First-principles data

With PET-OMat-S (machine-learned potential), we obtain for tetragonal AgTa₂Sb₃ (P4̄m2, no. 115) a lowest optical phonon at the zone centre (negative if imaginary) of 76.94 cm⁻¹.
Calculations on rhombohedral PtGeSTe (R3m, no. 160) with r2SCAN yield a lowest optical phonon at the zone centre (negative if imaginary) of 80.34 cm⁻¹.
With SevenNet-0 (machine-learned potential), we obtain for tetragonal MgPb (P4/mmm, no. 123) (remark: doubtful: it relaxed to a cell whose proportions differ from the given one's by over 8%) a lowest optical phonon at the zone centre (negative if imaginary) of 105.0 cm⁻¹.
Calculations on trigonal Cd₂SeTe (P3m1, no. 156) with PBE+D3+U yield a lowest optical phonon at the zone centre (negative if imaginary) of 29.21 cm⁻¹.
With PET-OMat-S (machine-learned potential), we obtain for trigonal HfGeSi₂O₈ (P3m1, no. 156) a lowest optical phonon at the zone centre (negative if imaginary) of -122.7 cm⁻¹.
With PBE, we obtain for TiHfCN (P4/mmm) (+0.75% biaxial strain in the (001) plane) a lowest optical phonon at the zone centre (negative if imaginary) of 215.6 cm⁻¹.
With PET-OMAD-S (machine-learned potential), we obtain for trigonal GaYN₂ (P3m1, no. 156) a lowest optical phonon at the zone centre (negative if imaginary) of 117.3 cm⁻¹.
Calculations on ZnAl2O4 spinel (Fd-3m) with PBE yield a lowest optical phonon at the zone centre (negative if imaginary) of 183.9 cm⁻¹, a mean electronic relative permittivity of 3.455, a long-wavelength refractive index (mean over directions) of 1.859 and a birefringence (extraordinary less ordinary index) of 0.000. As measured, it has a refractive index of 1.8 (gahnite, at 589 nm, approximate value).
Calculations on trigonal InGaAsSb (P3m1, no. 156) (+4.5% shear strain between [0001] and [1-100]) with CHGNet 0.3.0 (machine-learned potential) yield a lowest optical phonon at the zone centre (negative if imaginary) of 25.39 cm⁻¹.
Calculations on In3AlN4 (Cm) with GFN1-xTB (tight binding) yield a lowest optical phonon at the zone centre (negative if imaginary) of 66.50 cm⁻¹.
With rev-vdW-DF2, we obtain for hexagonal B₂NP (P6̄m2, no. 187) a lowest optical phonon at the zone centre (negative if imaginary) of -207.2 cm⁻¹.
Calculations on rhombohedral In₂Ga₃P₅ (R3m, no. 160) with SevenNet-l3i5 (machine-learned potential) yield a lowest optical phonon at the zone centre (negative if imaginary) of 46.25 cm⁻¹.